DFT results

interstitial H near the a-HfO2/a-Al2O3 interface, depth of 1.1 Å in amorphous Al2O3 from interface 1, 1 O neighbor(s) in charge state +1, 1 Al and 1 Hf neighbor(s) in charge state -1 by HISS (remark: one site in one model; a metastable level in HSE06; its depth differs with its charge; the same calculation in HSE06 missed its lab check) => defect level (+1/0) above EV of a-HfO2 6.20 eV
Cl-decorated O vacancy near the interface of amorphous HfO2 on amorphous SiO2, 1.2 Å from interface 1 on the amorphous HfO2 side by DFT-r2SCAN (remark: one site in one model; the glass itself may hold the carrier; includes a wider rearrangement of the stack; the same calculation in HSE06 missed its lab check) => defect level (+1/-1) above EV of a-HfO2 3.99 eV